Within HISS, an O vacancy capturing one H in amorphous In-W-O (In:W = 5:1) (mean over sites) (remark: a learned potential made the glass; not checked against measurements; only 6 of 12 sites gave a value) is found to have a vacancy-filling energy per H relative to H2 gas, with charge +2 empty and +1 filled and the Fermi energy at the conduction-band minimum (negative if favorable) of -1.02 eV.

Within DD-PBE0, an O vacancy holding one H in amorphous Ga-Sn oxide (Ga:Sn = 1:1) (mean over sites) (remark: a learned potential made the glass; not checked against measurements) is found to have a vacancy-filling energy per H relative to H2 gas, with charge 0 empty and +1 filled and the Fermi energy at the conduction-band minimum (negative if favorable) of 0.17 eV and a vacancy-filling energy per H relative to H2 gas, with charge +2 empty and +1 filled and the Fermi energy at the conduction-band minimum (negative if favorable) of -0.92 eV.